First-principles data

Formula  System  Functional  Remark  Result
a-SiO2 (4.1 OH/nm²)  reaction O-H* + Ru(dmbd)(CO)3 → O-Ru(CO)3(dmbd·H)* (Ru(dmbd)(CO)3 = tricarbonyl(2,3-dimethylbutadiene)ruthenium) at a full inhibitor layer of trimethoxy(propyl)silane (bound by Si(nPr)(OMe)3 + H* → SiC5H13O2* + CH4O; 2.8 per nm²), less one molecule per cell,, 1.45 nm² surface unit cell  ωB97M-V//r2SCAN+rVV10  not checked against measurements; one patch of a glass that a learned potential made; the slab has a lower form  reaction energy to the adsorbed products, relative to the separated reactants 0.12 eV
reaction SiClI3* → SiClI2* + I* on Si-terminated ZrSi2(021) (axes c < a < b)  -  optB88-vdW//rev-vdW-DF2  not checked against measurements  reaction energy relative to isolated adsorbed species, without coadsorbate interactions -1.72 eV
otherwise H-covered Ge(001)-2×1  reaction Ga(CH3)2* + H* → GaCH3* + CH4(g) (elimination from an adsorbed fragment; the group's CH3 leaves with the other site's H) at neighbouring atoms of two dimers in one row (Ge-Ga(CH3)2 and Ge-H), 2.56 nm² cell  rev-vdW-DF2//r2SCAN+rVV10  not checked against measurements  energy of reaction to the separated products -0.05 eV; energy change of reaction up to the adsorbed products -0.04 eV; desorption energy E_des (gaseous product) -0.01 eV
CH2C(O)CHC(CH2)O* + O* → CH2C(O)CHC(CH)O* + OH* step on the (321) surface of Mo  -  rev-vdW-DF2  not checked against measurements  reaction energy relative to isolated adsorbed species, without coadsorbate interactions 0.05 eV
reaction cyclo[CCCHCHCH]* → CHCHCHCC* on Mo/N-terminated β-Mo2N(001)  -  RPBE//rev-vdW-DF2  not checked against measurements  reaction energy relative to isolated adsorbed species, without coadsorbate interactions 0.10 eV
reaction Ti(CH3CH(CH3)O)2(NH2)* → Ti(CH3CH(CH3)O)2(NH)* + H* on N/Ti-terminated TiN(100)  -  rev-vdW-DF2  this method puts whole depositions too far uphill  reaction energy relative to isolated adsorbed species, without coadsorbate interactions 0.50 eV
reaction Ti(CH3)(Cp)* → Ti(Cp)* + CH3* on Si-terminated C54-TiSi2(111)  -  r2SCAN+rVV10//rev-vdW-DF2  this method puts whole depositions too far uphill  reaction energy relative to isolated adsorbed species, without coadsorbate interactions -1.21 eV
clean (0001) surface of ruthenium  reaction MoCl5 → MoCl5* (between the inhibitors) at a full inhibitor layer of butanal (bound by butanal → C4H7O* + ½ H2; 3.8 per nm²), 1.57 nm² surface unit cell  rev-vdW-DF2//r2SCAN+rVV10  not checked against measurements  reaction energy to the adsorbed products, relative to the separated reactants -1.60 eV